rhombohedral ordered NaTa0.5Nb0.5O3 in R3, biaxially strained by -1% in the (0001) plane / PBE / strain energy: 1.991 meV/atom / mean biaxial stress (tension positive): -2.482 GPa
moissanite-6H (SiC), (10-10) plane strained biaxially by +2%, remaining dimensions unchanged / Tersoff (force field) / strain energy: 14.34 meV/atom / mean biaxial stress (tension positive): 10.63 GPa
B1 NaF, biaxially strained by +0.75% in the (111) plane / PBE / strain energy: 0.225 meV/atom / mean biaxial stress (tension positive): 0.655 GPa
stumpflite (PtSb), biaxially strained by -2% in the (11-20) plane / PET-OMAD-S (machine-learned potential) / strain energy: 10.10 meV/atom / mean biaxial stress (tension positive): -3.916 GPa
monoclinic ordered W0.75Mo0.25 in P2/m, +4.5% shear deformation between [001] and [010] / EAM (force field) / strain energy: 14.82 meV/atom / tangential stress: 6.659 GPa
MoSSe, sheet, -3% biaxial strain in its plane / PET-OMat-S (machine-learned potential) / strain energy: 23.93 meV/atom / mean normal membrane stress (tension positive): -4.381 N/m
3R-MoSe2, biaxially strained by +1% in the (0001) plane / GFN1-xTB (tight binding) (remark: doubtful: it relaxed to a cell whose proportions differ from the given one's by over 8%) / strain energy: 1.955 meV/atom / mean biaxial stress (tension positive): 1.517 GPa
1T-RhTe2 in P-3m1, +1.2% biaxial strain in the (0001) plane / PET-MAD-S 1.6 (machine-learned potential) / strain energy: 1.305 meV/atom / mean biaxial stress (tension positive): 0.610 GPa
monoclinic SnGe2Se3 in Cm, +4.5% shear deformation between [001] and [010] / PBE / strain energy: 1.712 meV/atom / tangential stress: 0.463 GPa
LiNbO3-type ZnSnO3, +1% uniaxial strain parallel to [11-20] / MACE-MPA-0 (machine-learned potential) / strain energy: 0.746 meV/atom / uniaxial normal stress (compression negative): 2.056 GPa
tetragonal PbSnTe2 in P4/mmm, +0.8% uniaxial strain parallel to [001] / PET-OMat-S (machine-learned potential) / strain energy: 0.651 meV/atom / uniaxial normal stress (compression negative): 0.739 GPa
W2MoS4Se2, 2D sheet, +4% equibiaxial in-plane strain / PET-MAD-S 1.6+D3(BJ) (machine-learned potential) / strain energy: 48.44 meV/atom / mean normal membrane stress (tension positive): 5.903 N/m
demicheleite-(Br) (BiSBr) in Pnma, -3% biaxial strain in the (100) plane / PBE+D3 / strain energy: 11.22 meV/atom / mean biaxial stress (tension positive): -2.286 GPa
Sc5InN6 in Cmmm, -3% biaxial strain in the (001) plane / PBEsol / strain energy: 31.86 meV/atom / mean biaxial stress (tension positive): -15.88 GPa
monoclinic ordered MgIn0.5Al1.5O4 in Cm, biaxially strained by -2.4% in the (100) plane / PBEsol / strain energy: 14.19 meV/atom / mean biaxial stress (tension positive): -9.174 GPa
Li3Zr2Ir3B in R3m, -2.25% uniaxial strain along [0001] / PET-OMAD-S (machine-learned potential) / strain energy: 4.205 meV/atom / uniaxial normal stress (compression negative): -4.407 GPa
Ga3AlO6 in Cm, -1.2% uniaxial strain along [010] / GFN1-xTB (tight binding) / strain energy: 0.765 meV/atom / uniaxial normal stress (compression negative): -1.851 GPa
tetragonal Sn3PbSe2Te2 in I4/mmm, biaxially strained by -3% in the (001) plane / optB88-vdW / strain energy: 25.00 meV/atom / mean biaxial stress (tension positive): -4.606 GPa
monoclinic Sc2In2AlGaN6 in Pm, biaxially strained by -1% in the (010) plane / PET-MAD-S 1.6 (machine-learned potential) / strain energy: 3.090 meV/atom / mean biaxial stress (tension positive): -4.704 GPa
cubic CoTiF6 in Fm-3m, (001) plane strained biaxially by -4.5%, remaining dimensions unchanged / MACE-MPA-0 (machine-learned potential) (remark: not the ground state) / strain energy: 49.72 meV/atom / mean biaxial stress (tension positive): -13.21 GPa
BiFeO3 in R3c, +1% biaxial strain in the (10-10) plane / SevenNet-l3i5 (machine-learned potential) / strain energy: 1.059 meV/atom / mean biaxial stress (tension positive): 1.294 GPa
monoclinic ordered In0.5Al0.5N in Cm, biaxially strained by +2.4% in the (100) plane / PBEsol / strain energy: 13.61 meV/atom / mean biaxial stress (tension positive): 7.194 GPa
monoclinic ordered Hf0.25Ti0.75Si0.5Ge0.5 in Pm, (001) plane strained biaxially by -2.25%, remaining dimensions unchanged / PET-OMAD-S (machine-learned potential) / strain energy: 17.12 meV/atom / mean biaxial stress (tension positive): -8.236 GPa
monoclinic Cu3Al5 in Pm, -1% uniaxial strain parallel to [100] / PBE (remark: doubtful) / strain energy: 0.702 meV/atom